Computed values

At the DFT (r2SCAN) level, GaTa2V3 (space group R-3m) shows a N(EF) of 0.99 per eV per atom.